First-principles data

formula	symmetry	system	method	result
ScAlN2	P4/mmm	-	GGA-PBEsol	largest normal-mode wavenumber at the simulation cell's Brillouin-zone center 630.3 cm^-1; ScN–AlN mixing energy (Fm-3m endmembers as reference) 184.3 meV/atom
Au	Im-3m	Hf substituting for Au, 1 in 32	GGA-PBEsol	ΔE_sub -1.83 eV